* namansilite (NaMnSi2O6), (110) face, film 12.6 angstroms in thickness: BLYP (remark: doubtful: the gap is so narrow that the bands may be crossed or inverted) calculated energy gap 0.1 eV
* AuCu5 (P-62m), (10-10) surface, 11.7 Å film: HSE06 hybrid DFT (remark: doubtful: it includes the strain energy of another functional's geometry) surface formation energy 1.4 J/m^2
* Sc2Ni3Si (P6_3/mmc), Va_Ni^0, vs. pure elements, 36 atoms/cell: r2SCAN meta-GGA energy of formation 2.5 eV
* ZnAlNO (Pca2_1): r2SCAN meta-GGA ΔEf -1.7 eV/atom